cubic TiAgGa2 intermetallic (Fm-3m) by LDA (VWN) => density of states within about 0.2 eV of the Fermi level 0.961 states/eV per atom, mean Fermi velocity 2.802 10⁵ m/s, largest spin moment on one atom 0.039 μB